First-principles data

| Crystal | Theory | Remark | ΔH‡(298 K) relative to separated reactants on the triplet surface [kJ mol⁻¹] |
|---|---|---|---|
| bimolecular gas-phase exchange ReCl₅ + SiH₂Cl₂ → ReHCl₄ + SiHCl₃ | ωB97M-V//ωB97X-D3(BJ) | not checked against measurements; strong spin-orbit coupling is left out | 50.7 |